Calculated properties

Q: What does optB88-vdW//rev-vdW-DF2 give for HCOO on Ru(0001) in the presence of preadsorbed Cp (1.9 × 10¹⁴ cm⁻²) (lateral cell area: 1.59 nm²) (remark: the same calculation in rev-vdW-DF2 missed its lab check on clean surfaces; the clean surface's cell may differ in width)?
A: The change in adsorption energy relative to the clean surface (positive = weaker binding) is -0.25 eV.

Task: estimate the optB88-vdW//rev-vdW-DF2 result for Ir(CH2CHCH2)3 on CH3C/Ir(111) at a precoverage of 3.7 CH3C/nm² (lateral cell area: 1.61 nm²) (remark: the same calculation in rev-vdW-DF2 missed its lab check on clean surfaces; it binds differently on the clean surface).
Answer: change in adsorption energy relative to the clean surface (positive = weaker binding) 0.51 eV

Task: estimate the optB88-vdW//rev-vdW-DF2 result for H2 adsorbed on Rh(111) precovered with 1.3 (Cp) per nm² (1.57 nm² cell) (remark: the same calculation in rev-vdW-DF2 missed its lab check on clean surfaces; it may split as it lands; the clean surface's cell may differ in width).
Answer: change in adsorption energy relative to the clean surface (positive = weaker binding) 0.06 eV

Task: estimate the r2SCAN+rVV10//rev-vdW-DF2 result for NH2NH adsorbed on Mo(110) precovered with 1.7 (Cp) per nm² (1.75 nm² cell) (remark: the same calculation in rev-vdW-DF2 missed its lab check on clean surfaces; the clean surface's cell may differ in width).
Answer: change in adsorption energy relative to the clean surface (positive = weaker binding) 0.24 eV

Task: estimate the optB88-vdW//rev-vdW-DF2 result for Al(C2H5)3 adsorbed on Al-terminated θ-CuAl2(001) precovered with 2.2 acac per nm² (1.83 nm² cell, acac: acetylacetonate) (remark: the same calculation in rev-vdW-DF2 missed its lab check on clean surfaces; the surface itself rearranges; the layer rearranges into a higher form than its reference, and a lower one may exist; the layer has a lower arrangement that the search missed; the clean surface's cell may differ in width; it binds differently on the clean surface).
Answer: change in adsorption energy relative to the clean surface (positive = weaker binding) 0.15 eV

Q: What does r2SCAN+rVV10//rev-vdW-DF2 give for Al(CH3)2 adsorbed on Al/Ni-terminated NiAl(110) precovered with 2.4 (Cp) per nm² (1.64 nm² cell) (remark: the same calculation in rev-vdW-DF2 missed its lab check on clean surfaces; the search may have missed a lower arrangement of the layer; the clean surface's cell may differ in width)?
A: The change in adsorption energy relative to the clean surface (positive = weaker binding) is -0.04 eV.